Computed values

tetragonal Nb-Ga compound Nb2Ga in I4/mmm by PBEsol -> formation energy -0.22 eV/atom
VRe3Te8 in R-3m by r2SCAN-L (remark: doubtful: it includes the strain energy of another functional's geometry) -> formation energy 0.10 eV/atom
V4SeTe7 in P3m1 by r2SCAN+rVV10 -> formation energy -0.45 eV/atom
CaNi2Al in P4/mmm by SevenNet-l3i5 (machine-learned potential) -> formation energy -0.29 eV/atom
cubic Zr-Cd compound ZrCd3 in Pm-3m by HSE06 (remark: doubtful: it includes the strain energy of another functional's geometry) -> formation energy -0.10 eV/atom
ZrCuGe2 in P4/nmm by MS-B86bl (remark: doubtful: it includes the strain energy of another functional's geometry) -> formation energy -0.56 eV/atom
trigonal CdHg2SeTe2 in P3m1 by TM -> formation energy -0.19 eV/atom
CuAg4 in Immm by optB86b-vdW (remark: doubtful: it includes the strain energy of another functional's geometry) -> formation energy 0.06 eV/atom
tetragonal Ag-Co-Al compound AgCo3Al4 in P4/mmm by SCAN (remark: doubtful: it includes the strain energy of another functional's geometry) -> formation energy -0.53 eV/atom
tetragonal calcium titanium niobium oxide CaTiNb2O8 in I-4m2 by MACE-MPA-0 (machine-learned potential) -> formation energy -2.73 eV/atom
tetragonal barium tin titanium oxide Ba2SnTiO6 in P4/mmm, relaxed from P4/mmm by MACE-MPA-0 (machine-learned potential) -> formation energy -2.77 eV/atom
tetragonal silver zinc vanadium oxide AgZnVO4 in I-4 by PBEsol -> formation energy -1.63 eV/atom
L12 PtFe3 by BEEF-vdW -> formation energy -0.08 eV/atom
rhombohedral Co2SSe2 in R-3m by r2SCAN+rVV10 (remark: doubtful: it includes the strain energy of another functional's geometry) -> formation energy -0.29 eV/atom
orthorhombic Ti3V2ZrGe2Si in Amm2 by MACE-MPA-0 (machine-learned potential) -> formation energy -0.52 eV/atom
trigonal Mn-Rh-Bi compound Mn2Rh3Bi in P-3m1 by r2SCAN -> formation energy -0.31 eV/atom
Zr2PdCu in P4/mmm by PET-OMAD-S (machine-learned potential) -> formation energy -0.36 eV/atom
monoclinic Al8N2AsP3Sb2 in C2 by SevenNet-0 (machine-learned potential) -> formation energy -0.49 eV/atom
rhombohedral ZnSiO3 in R-3c by PBEsol -> formation energy -2.18 eV/atom; vs observed: ZnSiO3 (phase not stated): formation enthalpy -1260 kJ/mol, or -2.612 eV/atom (298 K)
monoclinic ordered Rh3Al2.5Ga1.5 in Pm by r2SCAN -> formation energy -0.86 eV/atom
rhombohedral ordered Cd0.6Zn0.4Se0.6Te0.4 in R3m by MACE-MPA-0 (machine-learned potential) -> formation energy -0.36 eV/atom
tetragonal Ba4Si3O10 in I4/mmm by PBEsol -> formation energy -2.76 eV/atom
BiSbS4 in P1, P1 order with 60% unlike pairs by rev-vdW-DF2 -> formation energy -0.38 eV/atom
trigonal lithium yttrium arsenide Li3YAs2 in P-3m1 by HSE06 -> formation energy -1.16 eV/atom